First-principles data

* ErMn2Ge2 (space group I4/mmm): r2SCAN+DMFT at 600 K with a fixed double counting, paramagnetic, with an assumed rate for phonons ρ_DMFT(600 K) 282 uOhm cm, Seebeck coefficient S of the paramagnetic phase at T = 600 K from DMFT 4 uV/K
* Cu5Zn2Si (space group I4/mmm): r2SCAN meta-GGA enthalpy of formation -0.07 eV per atom
* half-Heusler TiPdSn (space group F-43m): HSE06 hybrid DFT computed Eg^dir 1.65 eV, computed Eg^SOC 0.71 eV
* ζ-Ta4C3 (space group R-3m): anisotropic Eliashberg theory in r2SCAN superconducting transition temperature from anisotropic Eliashberg theory with the r2SCAN functional 0.0 K